First-principles data

GW (G₀W₀@PBEsol) run on Al₃P₂As (space group P3m1, No. 156) finished: calculated bandgap energy = 1.97 eV